a learned potential (on structures that it relaxed and DFT didn't) predicts that Ag<sub>2</sub>MgO<sub>4</sub> (#88) (ion: Mg, by: vacancy, directions: 1) has a migration barrier for Mg by vacancies along the easiest path, by a learned potential of 1.57 eV.